MgGa2 (Imma) by linear response in PBEsol → electron-phonon coupling strength 0.99
Sn3O2F2 (P-421c) by an independent-particle absorption spectrum (r²SCAN, shifted to HSE06's gap) → birefringence at a wavelength of 589 nm 0.043, real refractive index (589 nm) 2.02, calculated absorption onset relative to the band gap 0.27 eV
NbSeBr (C2/m) by r²SCAN+D4 → smallest separation ΔE_min to the next band for near-edge hole states 0.07 eV, smallest principal effective mass of holes 0.48 m_e, maximum eigenvalue of the hole effective-mass tensor 30.39 m_e, separation ΔE between the top valence band and the next lower band at the hole band edge 0.24 eV, energy separation between the CBM and the opposite-spin conduction band edge 0.00 eV, energy separation between the VBM and the opposite-spin valence band edge 0.00 eV
Li2SrGe2 (I4/mmm) by GGA-PBEsol → ρ_calc 3.88 g cm⁻³, D(EF) 0.39 per eV per atom